Relaxed structures from a DFT study of AlCl3 adsorbed on Al/Ni-terminated NiAl(110) precovered with 3.2 CH2CHCH2 per nm²

They can include metastable forms and reference structures, such as a clean host or a free molecule. Learned potentials proposed many of the starting structures, and made any amorphous part.

A slab (Al33C9Cl3H15Ni32), relaxed in rev-vdW-DF2 with the first 32 atoms held:
92
Lattice="9.9787 0 0 -3.3262 9.408 0 0 0 25" pbc="T T F"
Ni 0 0 6
Al 2.495 0 6
Ni 4.989 0 6
Al 7.484 0 6
Al -0.832 2.352 6
Ni 1.663 2.352 6
Al 4.158 2.352 6
Ni 6.652 2.352 6
Ni -1.663 4.704 6
Al 0.832 4.704 6
Ni 3.326 4.704 6
Al 5.821 4.704 6
Al -2.495 7.056 6
Ni 0 7.056 6
Al 2.495 7.056 6
Ni 4.989 7.056 6
Al 0.832 1.176 8.037
Ni 3.326 1.176 8.037
Al 5.821 1.176 8.037
Ni 8.316 1.176 8.037
Ni 0 3.528 8.037
Al 2.495 3.528 8.037
Ni 4.989 3.528 8.037
Al 7.484 3.528 8.037
Al -0.832 5.88 8.037
Ni 1.663 5.88 8.037
Al 4.158 5.88 8.037
Ni 6.653 5.88 8.037
Ni -1.663 8.232 8.037
Al 0.832 8.232 8.037
Ni 3.326 8.232 8.037
Al 5.821 8.232 8.037
Ni 4.992 0.015 10.032
Ni -1.665 4.72 10.012
Al 5.804 4.688 10.035
Ni 4.973 7.044 10.007
Al -0.863 9.363 10.032
Al 7.48 0.031 10.079
Ni 1.717 2.349 10.078
Ni 6.668 2.347 10.145
Al -0.822 2.359 10.064
Al 4.186 2.376 10.08
Al 0.855 4.716 10.092
Ni 3.308 4.706 10.138
Ni 0 7.032 10.056
Al -2.499 7.066 10.059
Al 2.484 7.057 10.08
Ni 6.628 9.391 10.054
Ni 3.303 1.082 11.956
Al 0.806 1.162 11.987
Ni 0.039 3.538 12.011
Ni 6.592 5.839 12.001
Al 0.808 8.247 12.008
Al 5.754 8.188 12.024
Ni 3.291 8.293 12.023
Al 5.747 1.188 12.117
Al 2.523 3.456 12.135
Ni 5.038 3.615 12.111
Al 7.553 3.575 12.072
Al -0.894 5.896 12.065
Al 4.121 5.962 12.083
Ni 8.414 1.233 12.197
Ni 1.606 6.003 12.231
Ni -1.831 8.211 12.209
C 6.44 0.291 13.921
C 3.332 0.359 13.861
C 1.497 3.725 13.957
C -1.405 9.405 14.002
C 7.512 1.265 14.139
H 0.388 3.667 14.064
H 3.47 8.651 14.056
H 1.241 0.823 14.248
C 8.868 0.932 14.225
C 1.977 5.098 14.174
H 0.636 8.934 14.224
Al 6.136 5.206 14.255
C 1.121 6.205 14.262
C -1.844 8.094 14.265
H 3.631 1.263 14.409
H 7.208 2.26 14.476
H 3.008 5.215 14.514
H 0.078 5.999 14.52
H 5.798 9.311 14.489
H 5.583 0.459 14.585
H -0.458 1.7 14.646
H 1.962 2.977 14.62
H -1.117 7.373 14.636
Cl 4.878 3.373 14.669
H 1.536 7.12 14.693
H 7.136 7.937 14.668
Cl 7.928 4.707 15.421
Cl 5.009 6.703 15.415

A slab (Al33C9Cl3H15Ni32), relaxed in rev-vdW-DF2 with the first 32 atoms held:
92
Lattice="9.9787 0 0 -3.3262 9.408 0 0 0 25" pbc="T T F"
Ni 0 0 6
Al 2.495 0 6
Ni 4.989 0 6
Al 7.484 0 6
Al -0.832 2.352 6
Ni 1.663 2.352 6
Al 4.158 2.352 6
Ni 6.652 2.352 6
Ni -1.663 4.704 6
Al 0.832 4.704 6
Ni 3.326 4.704 6
Al 5.821 4.704 6
Al -2.495 7.056 6
Ni 0 7.056 6
Al 2.495 7.056 6
Ni 4.989 7.056 6
Al 0.832 1.176 8.037
Ni 3.326 1.176 8.037
Al 5.821 1.176 8.037
Ni 8.316 1.176 8.037
Ni 0 3.528 8.037
Al 2.495 3.528 8.037
Ni 4.989 3.528 8.037
Al 7.484 3.528 8.037
Al -0.832 5.88 8.037
Ni 1.663 5.88 8.037
Al 4.158 5.88 8.037
Ni 6.653 5.88 8.037
Ni -1.663 8.232 8.037
Al 0.832 8.232 8.037
Ni 3.326 8.232 8.037
Al 5.821 8.232 8.037
Ni 4.985 0.025 10.05
Ni 6.668 2.33 10.009
Al -0.811 2.356 10.049
Al 5.822 4.715 10.027
Ni 0 7.052 10.005
Al 2.514 7.095 10.048
Ni -3.301 9.4 10.046
Al 2.496 0.01 10.079
Al 4.13 2.337 10.09
Al 0.812 4.685 10.088
Ni 3.264 4.692 10.089
Ni 8.306 4.694 10.108
Al 7.479 7.027 10.053
Ni 5.01 7.082 10.065
Al 4.15 9.398 10.076
Ni 1.681 2.363 10.183
Ni 4.996 3.571 11.918
Ni 8.342 1.221 12.039
Al 4.154 5.888 11.969
Ni 1.64 5.999 12.018
Ni -1.672 8.114 12.037
Al 0.81 8.25 11.989
Al 5.834 8.287 12.049
Al 0.836 1.106 12.104
Al 5.855 1.183 12.083
Ni -0.088 3.485 12.112
Al 7.408 3.505 12.074
Al -0.769 5.888 12.052
Ni 3.359 1.103 12.199
Al 2.461 3.609 12.21
Ni 6.554 5.855 12.175
Ni 3.434 8.23 12.241
C -1.619 7.208 13.915
C 1.679 6.499 13.984
C 3.206 3.281 14.123
C 6.965 6.768 14.069
C 3.073 6.938 14.061
C 3.905 0.853 14.2
C 2.907 1.847 14.195
C 6.61 5.41 14.206
Al 8.693 1.798 14.323
H 4.286 3.474 14.251
H 3.819 6.146 14.252
H -0.931 6.417 14.28
C 3.465 8.268 14.308
H 1.006 7.269 14.394
H 6.256 7.539 14.395
H 4.913 1.175 14.48
H 1.899 1.567 14.52
H 7.389 4.703 14.501
H 1.471 5.551 14.492
H -1.386 8.128 14.469
H 5.63 5.154 14.611
H 0.304 9.275 14.583
Cl -0.136 3.715 14.657
H 4.464 8.453 14.703
H 2.717 8.96 14.695
H 2.618 3.891 14.824
Cl 6.91 2.189 15.529
Cl -0.105 0.42 15.561

A slab (Al33C9Cl3H15Ni32), relaxed in rev-vdW-DF2 with the first 32 atoms held:
92
Lattice="9.9787 0 0 -3.3262 9.408 0 0 0 25" pbc="T T F"
Ni 0 0 6
Al 2.495 0 6
Ni 4.989 0 6
Al 7.484 0 6
Al -0.832 2.352 6
Ni 1.663 2.352 6
Al 4.158 2.352 6
Ni 6.652 2.352 6
Ni -1.663 4.704 6
Al 0.832 4.704 6
Ni 3.326 4.704 6
Al 5.821 4.704 6
Al -2.495 7.056 6
Ni 0 7.056 6
Al 2.495 7.056 6
Ni 4.989 7.056 6
Al 0.832 1.176 8.037
Ni 3.326 1.176 8.037
Al 5.821 1.176 8.037
Ni 8.316 1.176 8.037
Ni 0 3.528 8.037
Al 2.495 3.528 8.037
Ni 4.989 3.528 8.037
Al 7.484 3.528 8.037
Al -0.832 5.88 8.037
Ni 1.663 5.88 8.037
Al 4.158 5.88 8.037
Ni 6.653 5.88 8.037
Ni -1.663 8.232 8.037
Al 0.832 8.232 8.037
Ni 3.326 8.232 8.037
Al 5.821 8.232 8.037
Ni 1.645 2.385 10.016
Al 9.117 2.358 10.047
Ni 3.328 4.69 10.046
Ni 8.297 4.713 10.021
Ni -0.005 7.038 10.037
Ni 4.988 7.064 10.021
Al -0.859 9.394 10.037
Ni 0.004 0.025 10.089
Ni 5.011 0.001 10.111
Al 7.478 0.024 10.09
Al 4.17 2.367 10.089
Al 0.836 4.726 10.071
Al 5.815 4.7 10.07
Al 2.47 7.035 10.065
Al -2.498 7.084 10.067
Ni 6.616 2.344 10.181
Ni 3.267 1.141 11.918
Ni -0.054 3.528 12.04
Al -0.871 5.848 12.02
Al 4.173 5.882 11.995
Al 0.726 8.235 12.01
Al 5.753 8.291 12.027
Al 0.866 1.251 12.068
Ni 8.35 1.269 12.104
Al 2.442 3.56 12.077
Al 7.459 3.618 12.088
Ni 6.643 5.961 12.066
Ni 3.344 8.123 12.057
Al 5.815 1.104 12.202
Ni 4.928 3.62 12.177
Ni 1.539 5.92 12.226
Ni -1.734 8.278 12.216
C 3.306 7.71 14.036
C 5.048 1.445 14.098
C 4.27 3.841 14.147
C 6.683 6.382 14.059
C 1.923 7.255 14.063
C 7.16 7.765 14.101
H 3.969 1.23 14.202
C 5.31 2.89 14.175
H 1.17 8.045 14.24
Al -0.33 2.893 14.323
C 1.518 5.92 14.286
C -1.455 8.117 14.254
H 6.423 8.547 14.349
H 3.273 3.469 14.41
H 6.298 3.203 14.536
H 4.484 4.835 14.546
H 7.381 5.67 14.512
H 5.697 6.271 14.522
H 3.989 6.968 14.473
H 3.476 8.675 14.519
Cl 8.296 1.121 14.613
H -0.789 7.313 14.581
H 2.253 5.228 14.7
H 0.51 5.743 14.662
H -1.228 9.102 14.668
H 5.619 0.852 14.826
Cl 1.464 2.131 15.346
Cl -1.201 4.248 15.791

A slab (Al33C9Cl3H15Ni32), relaxed in rev-vdW-DF2 with the first 32 atoms held:
92
Lattice="9.9787 0 0 -3.3262 9.408 0 0 0 25" pbc="T T F"
Ni 0 0 6
Al 2.495 0 6
Ni 4.989 0 6
Al 7.484 0 6
Al -0.832 2.352 6
Ni 1.663 2.352 6
Al 4.158 2.352 6
Ni 6.652 2.352 6
Ni -1.663 4.704 6
Al 0.832 4.704 6
Ni 3.326 4.704 6
Al 5.821 4.704 6
Al -2.495 7.056 6
Ni 0 7.056 6
Al 2.495 7.056 6
Ni 4.989 7.056 6
Al 0.832 1.176 8.037
Ni 3.326 1.176 8.037
Al 5.821 1.176 8.037
Ni 8.316 1.176 8.037
Ni 0 3.528 8.037
Al 2.495 3.528 8.037
Ni 4.989 3.528 8.037
Al 7.484 3.528 8.037
Al -0.832 5.88 8.037
Ni 1.663 5.88 8.037
Al 4.158 5.88 8.037
Ni 6.653 5.88 8.037
Ni -1.663 8.232 8.037
Al 0.832 8.232 8.037
Ni 3.326 8.232 8.037
Al 5.821 8.232 8.037
Ni 4.98 0.039 10.038
Ni 1.702 2.349 10.043
Al 5.813 4.698 10.033
Ni 4.954 7.042 10.017
Al -0.878 9.373 10.037
Al 7.469 0.036 10.085
Al -0.824 2.364 10.08
Al 4.181 2.386 10.064
Ni 6.668 2.361 10.144
Ni -1.65 4.7 10.054
Al 0.849 4.728 10.072
Ni 3.319 4.732 10.08
Ni -0.029 7.031 10.077
Al 2.46 7.07 10.068
Al 7.453 7.063 10.071
Ni 6.619 9.403 10.084
Ni 3.27 1.147 11.956
Al 0.799 1.21 12.012
Ni 6.537 5.828 12.04
Al 5.726 8.194 12.04
Al 0.771 8.295 11.992
Ni 3.236 8.286 12.009
Al 5.729 1.225 12.124
Al 2.511 3.488 12.062
Ni 0.099 3.607 12.065
Ni 4.996 3.648 12.088
Al 7.533 3.57 12.108
Al -0.949 5.924 12.078
Al 4.067 5.966 12.092
Ni 8.401 1.218 12.188
Ni 1.555 6.028 12.22
Ni -1.848 8.213 12.215
C 3.352 0.313 13.827
C 6.397 0.332 13.914
C 0.944 3.771 13.955
H 3.375 8.673 14.034
C -1.365 9.311 14.032
C 7.532 1.232 14.132
C 0.831 5.227 14.106
H 0.694 8.892 14.15
C 8.857 0.78 14.187
H 1.269 0.693 14.337
H 1.924 3.403 14.322
Al 6.018 5.139 14.311
C 1.94 6.081 14.258
C -1.727 7.973 14.269
H 3.657 1.204 14.391
H -0.162 5.573 14.417
H 5.698 9.133 14.431
H 7.308 2.233 14.516
H 0.155 3.228 14.492
H 5.569 0.536 14.605
H -0.4 1.464 14.634
H 2.893 5.642 14.559
H -0.936 7.289 14.584
H 1.781 7.08 14.672
H -2.698 7.747 14.708
Cl 4.656 3.432 14.831
Cl 7.78 4.588 15.496
Cl 5.094 6.777 15.457

A slab (Al33C9Cl3H15Ni32), relaxed in rev-vdW-DF2 with the first 32 atoms held:
92
Lattice="9.9787 0 0 -3.3262 9.408 0 0 0 25" pbc="T T F"
Ni 0 0 6
Al 2.495 0 6
Ni 4.989 0 6
Al 7.484 0 6
Al -0.832 2.352 6
Ni 1.663 2.352 6
Al 4.158 2.352 6
Ni 6.652 2.352 6
Ni -1.663 4.704 6
Al 0.832 4.704 6
Ni 3.326 4.704 6
Al 5.821 4.704 6
Al -2.495 7.056 6
Ni 0 7.056 6
Al 2.495 7.056 6
Ni 4.989 7.056 6
Al 0.832 1.176 8.037
Ni 3.326 1.176 8.037
Al 5.821 1.176 8.037
Ni 8.316 1.176 8.037
Ni 0 3.528 8.037
Al 2.495 3.528 8.037
Ni 4.989 3.528 8.037
Al 7.484 3.528 8.037
Al -0.832 5.88 8.037
Ni 1.663 5.88 8.037
Al 4.158 5.88 8.037
Ni 6.653 5.88 8.037
Ni -1.663 8.232 8.037
Al 0.832 8.232 8.037
Ni 3.326 8.232 8.037
Al 5.821 8.232 8.037
Al 2.505 0.019 10.025
Al 0.811 4.696 10.001
Al 7.461 7.009 10.043
Ni -0.035 7.065 9.983
Al 2.493 7.117 10.014
Ni 5.006 7.068 10.021
Ni 6.65 9.367 9.994
Al -0.812 2.37 10.078
Ni 1.688 2.377 10.084
Al 4.173 2.36 10.13
Ni 3.328 4.698 10.055
Al 5.826 4.697 10.073
Al 4.127 9.39 10.086
Ni 5.019 0.055 10.197
Ni 6.654 2.356 10.177
Ni 8.293 4.653 10.175
Ni 1.646 5.913 11.829
Ni 8.331 1.125 11.919
Al 0.784 1.133 11.998
Al 4.104 5.98 11.959
Ni -1.69 8.215 11.964
Al 0.769 8.175 12.049
Ni 3.227 1.099 12.059
Al 2.563 3.535 12.111
Ni 0.2 3.655 12.123
Al -0.846 5.948 12.063
Ni 6.611 5.858 12.127
Al 5.833 8.242 12.104
Al 7.525 3.483 12.226
Ni 4.958 3.722 12.189
Ni 3.264 8.168 12.2
Al 5.781 1.25 12.271
C 8.413 3.057 14.097
C 0.898 3.673 14.093
C -0.475 4.023 14.056
C 4.069 4.112 14.071
C 6.22 5.473 14.13
H 8.794 2.028 14.19
C 5.487 4.21 14.155
C 3.513 7.767 14.242
C 2.525 8.764 14.2
C 6.121 0.787 14.265
H 3.51 5.033 14.26
H -0.72 5.059 14.328
Al -1.591 8.524 14.278
H 1.558 4.492 14.393
H 1.49 8.444 14.388
H 7.163 0.984 14.536
H 1.166 2.696 14.501
H 5.99 3.324 14.537
H 5.648 6.323 14.52
H 3.165 6.774 14.533
Cl 2.956 0.998 14.584
H 3.621 3.243 14.558
H 7.191 5.434 14.638
H 4.501 8.042 14.615
H 5.421 1.33 14.912
H 7.694 3.254 14.905
Cl 6.573 9.068 15.377
Cl -0.524 7.129 15.579

A slab (Al33C9Cl3H15Ni32), relaxed in rev-vdW-DF2 with the first 32 atoms held:
92
Lattice="9.9787 0 0 -3.3262 9.408 0 0 0 25" pbc="T T F"
Ni 0 0 6
Al 2.495 0 6
Ni 4.989 0 6
Al 7.484 0 6
Al -0.832 2.352 6
Ni 1.663 2.352 6
Al 4.158 2.352 6
Ni 6.652 2.352 6
Ni -1.663 4.704 6
Al 0.832 4.704 6
Ni 3.326 4.704 6
Al 5.821 4.704 6
Al -2.495 7.056 6
Ni 0 7.056 6
Al 2.495 7.056 6
Ni 4.989 7.056 6
Al 0.832 1.176 8.037
Ni 3.326 1.176 8.037
Al 5.821 1.176 8.037
Ni 8.316 1.176 8.037
Ni 0 3.528 8.037
Al 2.495 3.528 8.037
Ni 4.989 3.528 8.037
Al 7.484 3.528 8.037
Al -0.832 5.88 8.037
Ni 1.663 5.88 8.037
Al 4.158 5.88 8.037
Ni 6.653 5.88 8.037
Ni -1.663 8.232 8.037
Al 0.832 8.232 8.037
Ni 3.326 8.232 8.037
Al 5.821 8.232 8.037
Ni 4.961 0.025 10.008
Ni 1.688 2.328 10.047
Al 2.485 7.077 10.003
Ni 4.988 7.061 10.013
Al 7.503 0.023 10.061
Al 9.14 2.323 10.081
Al 4.163 2.383 10.083
Ni 6.667 2.353 10.052
Ni -1.655 4.682 10.076
Al 0.814 4.692 10.06
Ni 3.344 4.724 10.054
Al 5.789 4.683 10.056
Al -2.487 7.073 10.082
Ni -0.04 7.052 10.106
Ni -3.313 9.397 10.095
Al -0.833 9.391 10.106
Ni 6.599 5.87 11.923
Ni 1.683 5.957 11.916
Ni 3.28 8.236 11.939
Al 5.791 1.142 12.004
Al 2.434 3.624 12.035
Al 0.877 1.185 12.05
Ni 3.354 1.235 12.099
Ni 0.003 3.434 12.073
Al 7.4 3.566 12.06
Al 4.127 5.965 12.141
Al 5.759 8.231 12.101
Al 0.826 8.262 12.086
Ni 8.182 1.203 12.233
Ni 4.926 3.603 12.241
Al -0.846 5.849 12.155
Ni -1.743 8.22 12.245
C 0.089 2.652 13.982
C 3.695 1.454 14.101
C 8.656 2.272 14.116
C 3.855 2.905 14.132
H 0.048 5.636 14.072
C -0.948 7.608 14.218
C 8.188 0.95 14.286
H 0.754 1.834 14.323
C 5.089 3.579 14.302
C -2.19 8.275 14.285
H 7.978 3.092 14.397
H 2.95 3.501 14.353
H -0.057 8.22 14.415
H 4.569 0.92 14.509
H -1.747 5.603 14.548
C -0.808 6.176 14.534
H 8.893 0.184 14.616
H 2.793 1.104 14.619
H 0.382 3.536 14.564
H 6.925 7.677 14.598
H 7.179 0.798 14.674
H 5.93 2.984 14.673
H 5.063 4.597 14.696
H -2.199 9.293 14.679
Cl 2.117 5.524 15.928
Al 0.033 5.924 16.419
Cl -0.95 4.185 17.191
Cl -0.214 7.744 17.494

A slab (Al32C9H15Ni32), relaxed in rev-vdW-DF2 with the first 32 atoms held:
88
Lattice="9.9787 0 0 -3.3262 9.408 0 0 0 25" pbc="T T F"
Ni 0 0 6
Al 2.495 0 6
Ni 4.989 0 6
Al 7.484 0 6
Al -0.832 2.352 6
Ni 1.663 2.352 6
Al 4.158 2.352 6
Ni 6.652 2.352 6
Ni -1.663 4.704 6
Al 0.832 4.704 6
Ni 3.326 4.704 6
Al 5.821 4.704 6
Al -2.495 7.056 6
Ni 0 7.056 6
Al 2.495 7.056 6
Ni 4.989 7.056 6
Al 0.832 1.176 8.037
Ni 3.326 1.176 8.037
Al 5.821 1.176 8.037
Ni 8.316 1.176 8.037
Ni 0 3.528 8.037
Al 2.495 3.528 8.037
Ni 4.989 3.528 8.037
Al 7.484 3.528 8.037
Al -0.832 5.88 8.037
Ni 1.663 5.88 8.037
Al 4.158 5.88 8.037
Ni 6.653 5.88 8.037
Ni -1.663 8.232 8.037
Al 0.832 8.232 8.037
Ni 3.326 8.232 8.037
Al 5.821 8.232 8.037
Al 9.148 2.333 10.005
Ni 6.65 2.357 10.01
Ni 8.294 4.688 10.034
Ni -0.01 7.069 10.014
Ni -3.294 9.381 10.018
Al 2.488 0.021 10.105
Ni 4.98 0.019 10.067
Al 4.128 2.334 10.103
Al 0.84 4.715 10.075
Ni 3.29 4.696 10.088
Al 5.84 4.732 10.051
Al 7.482 7.03 10.081
Al 2.501 7.085 10.07
Ni 4.99 7.068 10.065
Al 4.135 9.4 10.066
Ni 1.691 2.378 10.159
Ni -0.086 3.463 11.925
Ni 5.016 3.569 11.916
Ni 8.329 1.205 11.963
Al -0.775 5.813 12.01
Al 4.168 5.87 12.003
Al 0.767 8.256 12.009
Al 5.82 8.29 12.011
Al 0.799 1.151 12.088
Al 5.846 1.215 12.09
Al 7.469 3.509 12.144
Ni 1.64 6.032 12.098
Ni -1.686 8.132 12.117
Ni 6.614 5.887 12.243
Ni 3.399 8.251 12.23
Ni 3.357 1.143 12.252
Al 2.44 3.619 12.262
C 1.753 6.582 14.063
C 3.112 7.135 14.114
C -1.781 7.621 14.092
C 2.603 1.762 14.249
C 6.908 6.922 14.158
C 3.805 1.034 14.3
C 2.502 3.224 14.293
C 6.763 5.521 14.284
H 3.917 6.413 14.331
C 3.41 8.51 14.273
H 1.672 1.208 14.433
H 6.034 7.543 14.403
H -0.963 6.986 14.467
H 1.016 7.301 14.455
H 4.705 1.574 14.611
H 7.643 4.937 14.576
H 1.635 5.629 14.59
H -1.777 8.575 14.638
H 4.399 8.811 14.621
H 2.613 9.167 14.625
H 0.431 9.404 14.638
H 3.38 3.707 14.748
H 5.821 5.113 14.656
H 1.567 3.573 14.751
